monoclinic W₃Te₄Se₂ (#15), temperature: 900, bands: hse06, carriers: electrons, doping: 19 / perturbation theory (r²SCAN) / optical dielectric constant (AMSET input) 13.4
chalcopyrite-type zinc tin phosphide, bands: hse06, direction: fastest, kelvin: 600, field: 100, length: 50 / ensemble Monte Carlo (on r²SCAN's valleys corrected by HSE06) / electron drift mobility in the field direction from Monte Carlo simulation at 600 K 970 cm2/V·s